At the rev-vdW-DF2 level, the reaction Mo(N(CH3)2)(NH2)* + H* → Mo(NH2)* + HN(CH3)2* on Mo/N-terminated β-Mo2N(001) (remark: the saddle is only one stage's, and another may be higher; DFT didn't follow the whole path) shows a Mo-N bond length in the transition state (breaking bond) of 2.69 Å, a forming N-H bond distance at the TS of 1.04 Å, a ν_imag of the transition state (magnitude, slab frozen) of 118 cm-1, a transition-state net Bader charge of the adsorbate of -0.09 e and a zero-point energy contribution to the forward activation barrier of 0.15 eV.